{"formula": "Mg₂Y₃Sc intermetallic", "case": "(101)-cut slab, about 14 Å thick ({301} on the underlying tetragonal axes), with In for the outermost Mg", "xc": "DFT-r2SCAN", "work function [eV]": 3.55}
{"formula": "Mg₄Sc₃Ag intermetallic", "sg": "P4/mmm, no. 123", "case": "(1 1 0)-oriented surface, 12.3 Å film", "xc": "r²SCAN+SOC", "work function [eV]": 3.82}
{"formula": "elemental chromium", "sg": "Im-3m, no. 229", "case": "(3 1 1)-oriented surface, 6.4 Å film", "xc": "DFT-r2SCAN", "work function [eV]": 4.22, "expt.": "Cr (bcc, Im-3m): work function = 4.6 eV"}
{"formula": "V2Se3", "sg": "C2/m", "case": "sheet, 2 layers", "xc": "rev-vdW-DF2", "work function [eV]": 5.16}
{"formula": "magnesium palladium phosphide MgPd₃P", "sg": "P2₁/m, no. 11", "case": "(0 1 0)-oriented surface, 3.9 Å film", "xc": "DFT-HSE06", "work function [eV]": 4.45}
{"formula": "potassium copper antimonide K₅CuSb₂", "sg": "R-3m, no. 166", "case": "(10-10)-oriented surface, 6.8 Å film", "xc": "BLYP", "work function [eV]": 1.42}
{"formula": "V4Au2CN", "sg": "P-3m1", "case": "(10-10) surface, 10.1 Å film", "xc": "DFT-r2SCAN", "work function [eV]": 3.69}
{"formula": "Mg4Pt2Ga3", "case": "(100) film, about 14 Å thick (on the ordered crystal's own axes), with In for the outermost Mg", "xc": "DFT-PBEsol", "work function [eV]": 4.26}
{"formula": "Sr₂PtZn intermetallic", "sg": "P2₁/m, no. 11", "case": "(0 1 0)-oriented surface, 4.4 Å film", "xc": "r²SCAN+SOC", "work function [eV]": 2.64}
{"formula": "strontium rhodium arsenide SrRh₂As₂", "sg": "P2₁/c, no. 14", "case": "(0 0 1)-oriented surface, 12.6 Å film", "xc": "DFT-HSE06", "work function [eV]": 4.16}
{"formula": "Zr2PdZn2", "sg": "P4/mbm", "case": "(100) surface, 10.0 Å film", "xc": "vdW-DF-C09", "work function [eV]": 3.05}
{"formula": "strontium copper manganese selenide SrCuMnSe₃", "sg": "P2₁/m, no. 11", "case": "(0 1 0)-oriented surface, 3.9 Å film", "xc": "DFT-PBEsol", "work function [eV]": 4.69}
{"formula": "GdB2", "case": "(11-20) film, about 8 Å thick, with Y for the outermost Gd", "xc": "HISS", "work function [eV]": 3.03}
{"formula": "YNbSn intermetallic", "sg": "P4/nmm, no. 129", "case": "(1 0 0)-oriented surface, 8.3 Å film", "xc": "rev-vdW-DF2", "work function [eV]": 3.88}
{"formula": "TaW₆ intermetallic", "case": "(10-10)-cut slab, about 10 Å thick ({541} on the underlying cubic axes), with Re for the outermost W", "xc": "DFT-PBEsol", "work function [eV]": 4.69}
{"formula": "Fe5AlSi4", "sg": "P4/mmm", "case": "(101) surface, 8.1 Å film", "xc": "DFT-PBEsol", "work function [eV]": 4.48}